{"formula": "Cd2HgTe3", "sg": "Pmn21", "case": "(100) surface, 9.2 Å film", "xc": "PBEsol", "valence band maximum below the vacuum level [eV]": 5.1}
{"formula": "(110) tetragonal MgCN2 surface", "sg": "I-42d", "case": "d_slab = 9.5 Å", "xc": "HISS", "remark": "doubtful: the cells may differ in a second way, such as a distortion that only some of them made, so their differences needn't come from the stated change", "valence band maximum below the vacuum level [eV]": 7.6}
{"formula": "(100) tetragonal In2CuPSe2 surface", "sg": "I-4m2", "case": "d_slab = 8.2 Å", "xc": "LDA", "valence band maximum below the vacuum level [eV]": 4.9}
{"formula": "(10-10) trigonal RhKSe2 surface", "sg": "P-3m1", "case": "d_slab = 16.5 Å", "xc": "TASK", "valence band maximum below the vacuum level [eV]": 2.8}
{"formula": "Pd2TeSe6", "sg": "P-31m", "case": "(11-20) surface, 13.4 Å film", "xc": "optPBE-vdW", "valence band maximum below the vacuum level [eV]": 5.2}
{"formula": "(10-10) hexagonal PbSe surface", "sg": "P6_3/mmc", "case": "d_slab = 10.9 Å", "xc": "r2SCAN", "valence band maximum below the vacuum level [eV]": 4.7}
{"formula": "Ba2Se3", "sg": "I41md", "case": "(110) surface, 8.6 Å film", "xc": "PBEsol", "valence band maximum below the vacuum level [eV]": 4.5}
{"formula": "(010) orthorhombic ordered GaP0.2As0.6Sb0.2 surface", "sg": "Imm2", "case": "d_slab = 6.1 Å", "xc": "r2SCAN+D3(BJ)", "valence band maximum below the vacuum level [eV]": 4.9}